First-principles data

optB88-vdW//r²SCAN+rVV10 predicts that the reaction Hf(OtBu)4 → Hf(OtBu)3* + OtBu* (Hf(OtBu)4 = tetrakis(tert-butoxo)hafnium) on pristine amorphous HfO2 (1.19 nm² cell) (remark: not checked against measurements; one patch of a glass that a learned potential made) has a reaction energy before product desorption, relative to the separated reactants of -3.70 eV.